First-principles data

Task: estimate the LDA result for Ce-alloyed polar Pca2₁ Hf$_{0.5}$Zr$_{0.5}$O$_2$ with Ce on 12.5% of cation sites (coherent with the (001) plane of the polar phase at 0% biaxial strain, in its own most stable orientation, one SQS supercell (Hf$_{14}$Zr$_{14}$Ce$_4$O$_{64}$)) (remark: not checked against measurements).
Answer: ΔE relative to the polar Pca2_1 film 0.0 meV per formula unit

Task: estimate the PBEsol ΔSCF on r2SCAN+rVV10 geometries result for a Hf atom (in C12H33HfN4; bonded to 4 N, and to O of the surface) of reacted Hf(NEtMe)4 (turned into C12H33HfN4 (with H from the slab, on O)) on hydroxylated bixbyite In2O3(111), with 3.4 bridging OH per nm² (coverage 0.56 per nm²) (remark: its lab check passed, but had no case like this; its calibration, in a metal, may not carry over; other products may be lower; less sure for a transition metal in a compound).
Answer: Hf 4f7/2 core-level binding energy (CLBE, from the surface's pre-adsorption vacuum level, aligned to one measured peak) 20.03 eV

Q: What does HSE06 on r2SCAN geometries give for an O atom (bonded to 2 Ga and 1 Zn at 1.84 to 2.00 Å) in amorphous GaZnO_x (Ga/Zn = 2/1) (defect-free, melt-quenched sample 5) (remark: such values missed their lab check; a learned potential made the glass)?
A: The oxygen-17 quadrupolar coupling C_Q is 5.37 MHz.

Q: What does rev-vdW-DF2 give for the band of the bend of OH bonded to three Mo (mixed with the Mo-O stretch of OH bonded to three Mo; the lower in wavenumber of 2 such; one mode per cell) at the reacting site after the step H2O → OH* + H* (H2O dissociates at a bond to H) on Mo(110)-(2×1)-O with O in threefold hollows at half-monolayer coverage (1.1 nm² supercell) (remark: not checked against measurements; the product may have lower forms)?
A: The absolute IR intensity A per cell (E-field perpendicular to the surface) is 4.9 km/mol.

Q: What does ωB97M-V//ωB97X-D3(BJ) give for gas-phase abstraction from SiCl(CH$_3$)$_3$ by GeH$_3$ to form Si(CH$_3$)$_3$ and GeH$_3$Cl (remark: this method missed its lab check on activation energies)?
A: The activation enthalpy ΔH‡ at 298 K for the doublet pathway from isolated reactants is 118.0 kJ/mol.

Q: What does DD-r2SCAN give for the Fe$_\text{Ga}$–Hf$_\text{Ga}$ center in beta-gallium(III) oxide (C2/m) (charge-state-specific ground-state geometry) (remark: the supercell may bias an open shell's anisotropy; not checked against measurements)?
A: The lowest principal elastic dipole moment at charge 0 (positive sign: defect expands the lattice) is 14.4 eV, the median of the three elastic dipole tensor eigenvalues for the defect with charge 0 (positive when the crystal tends to expand) is 16.1 eV and the P$_1$ in the 0 charge state (elastic dipole principal values ordered P$_1$ ≥ P$_2$ ≥ P$_3$, positive for dilatation of the crystal) is 17.2 eV.

Q: What does PBEsol give for the band of the bend of OH bonded to two Hf (mixed with the Hf-O stretch of OH bonded to two Hf; the 4th highest in wavenumber of 4 such; one mode per cell) at the reacting site after the step O-HfCl3* + H2O → O-HfCl2(OH)* + HCl (earlier: HfCl4 binds at O-H and loses Cl as HCl) on ($\bar{1}$11) facet of monoclinic HfO$_2$ hydroxylated to 2.3 terminal and 2.3 bridging OH sites per nm² (1.3 nm² supercell) (remark: such values missed their lab check in r2SCAN+rVV10; the product may have lower forms)?
A: The band position (harmonic approximation) is 464 cm^-1.

Q: What does r2SCAN molecular dynamics give for one impact of a neutral 15 eV Ar atom on GaN(0001) with an Cl to top-Ga ratio of 3:4 (perpendicular impact 0.1 Å from the topmost atom (Cl), trajectory 0.13 Å from Cl at +2.1 Å relative to the top and 0.40 Å from Ga at the top, substrate T = 0 K, depth referenced to the highest host atom, negative values above it) (remark: the total energy wasn't well conserved; one trajectory, not a mean)?
A: The potential energy change at 76.6 fs is 7.45 eV, the potential energy change at 95.7 fs is 7.63 eV, the potential energy change at 115.4 fs is 7.48 eV, the potential energy change at 157.5 fs is 7.24 eV and the potential energy change at 325.3 fs is 5.96 eV.

Q: What does PBEsol give for the band of the Si-N stretch of NH bonded to C and Si (mixed with the rock of SiH2 bonded to N and O; one mode per cell) at the reacting site before the step O-SiH2(NHtBu)* + H2O → O-SiH2(OH)* + tBuNH2 (earlier: SiH2(NHtBu)2 binds at O-H and loses NHtBu as tBuNH2) on a-InGaZnO$_4$ surface at a coverage of 6.9 OH/nm² (1.2 nm² supercell) (remark: not checked against measurements; one small patch, and a learned potential made the glass; rough, from few k-points)?
A: The IR band intensity per simulation cell (sum over both field directions parallel to the surface) is 14 km/mol.

Task: estimate the ωB97M-V//r2SCAN+rVV10 result for the reaction Li(CH3COO)* → Li vacancy + Li(CH3COO)(g) at a top Li atom (originally bonded to 5 F) on LiF(100) (surface unit cell of 1.18 nm²) (remark: not checked against measurements).
Answer: energy to desorb the etch product 3.14 eV

Task: estimate the HSE06 result for Hf on Al's site next to Zn on Al's site in wurtzite AlN (P63mc) (charge -1, spin 1/2, about Cs symmetry, nucleus: Hf with 5 N at 2.04 to 2.90 Å, part of the defect and with the most spin) (remark: hardly checked against measurements for such a metal; the orbital term is left out, and may be large; the isotropic part lacks core polarization).
Answer: ¹⁷⁷Hf isotropic hyperfine parameter a$_{iso}$ 92.3 MHz and ¹⁷⁷Hf dipolar HFC A$_{dip}$ (A∥ = A$_{iso}$ + 2A_dip) 23.7 MHz

Task: estimate the r²SCAN result for an O atom (bonded to 3 In; 3.79 Å from the defect) at an O vacancy (charge 0; the missing O was bonded to 3 In and 1 Ga; nearest metals Ga at 1.6 Å, In at 2.0 Å, In at 2.6 Å, In at 2.6 Å and In at 3.6 Å) in amorphous In-Ga-Zn-O (In:Ga:Zn = 3:2:1) (remark: such values missed their lab check; a learned potential made the glass).
Answer: oxygen-17 quadrupolar coupling C_Q 5.42 MHz and EFG asymmetry parameter η 0.22

Task: estimate the HSE06 ΔSCF on r2SCAN geometries result for an O atom (neighbours Zn at 1.96 Å (which has 5 O), Zn at 1.98 Å (3 O), Zn at 1.99 Å (5 O), Zn at 2.30 Å (5 O), Zn at 2.44 Å (5 O); 3.79 Å from the defect) at an O vacancy holding one H (charge -1; as H on metal; the missing O was bonded to 2 In and 2 Zn; nearest metals Zn at 2.0 Å, In at 2.0 Å, Zn at 2.2 Å, In at 2.4 Å and Zn at 3.1 Å) in amorphous In-Ga-Zn-O (In:Ga:Zn = 5:1:6) (remark: not checked against measurements; a learned potential made the glass; it may ionize in a larger cell; metals trap two of the electrons, and in HSE06 such forms are almost never as stable as charge +1; without the cell's charged background, about 0.2 eV higher per unit of positive charge).
Answer: O 1s XPS binding energy shift vs. the mean over O atoms in the defect-free film -1.14 eV

Q: What does RPBE//rev-vdW-DF2 give for Ir(MeCp)(chd) adsorbed on Ir(211) precovered with 5.5 H per nm² (1.82 nm² cell, chd: 1,3-cyclohexadiene) (remark: the same calculation in rev-vdW-DF2 missed its lab check on clean surfaces; an adsorbate's ring lies on the surface, and has nearly left its metal; an adsorbed state may be short-lived)?
A: The shift in adsorption energy vs. the clean surface (positive if weaker) is 1.55 eV.

Q: What does HSE06 on r2SCAN+rVV10 geometries give for polar orthorhombic (Pca21) Hf$_{0.5}$Zr$_{0.5}$O$_2$ with Sc on 3.12% of the cation sites and F on 1.56% of the anion sites (σ = 0, Zr$_{16}$Hf$_{15}$ScO$_{63}$F SQS (one configuration), lowest path found for P reversal of 32 f.u., no constraint on the path)?
A: The calculated band-gap energy (at the transition state) is 5.72 eV.

Task: estimate the HSE06 result for the Hf$_\text{Si}$–Hf$_\text{Si}$ center in α-quartz silicon dioxide (charge +1, spin 1/2, about C1 symmetry, nucleus: Si with 4 O at 1.61 Å, 4.22 Å from the atom with the most spin) (remark: the isotropic part lacks core polarization).
Answer: isotropic hyperfine interaction with the ²⁹Si nucleus -0.67 MHz and ²⁹Si anisotropic hyperfine parameter b (with A∥ = a + 2b) -0.25 MHz